## InGaZnO4 with an amorphous structure, O atom (bonded to 1 In, 2 Ga and 2 Zn; 3.66 Å from the defect) at interstitial H (charge -1; as H on metal; nearest metals Zn at 1.7 Å, In at 1.8 Å, Ga at 2.9 Å, Zn at 3.0 Å and In at 3.2 Å)
LAK on r2SCAN geometries results
remark: such values missed their lab check; a learned potential made the glass; usually not the lowest form at this charge; includes a lasting rearrangement of the glass
¹⁷O quadrupole coupling constant (C_Q): 1.93 MHz